Calculated properties

crystal, space group, functional, bulk elastic modulus [GPa]
Nb2Mn3Zn, P6_3/mmc, r²SCAN, 111